| Formula | Symmetry | Functional | Result |
|---|---|---|---|
| CdGaPSe | R3m | PET-MAD-S 1.6 (machine-learned potential) | formation energy -0.56 eV atom⁻¹ |
| InScGaY2N5 | Cm | DFT-r2SCAN | static dielectric constant 12.2 |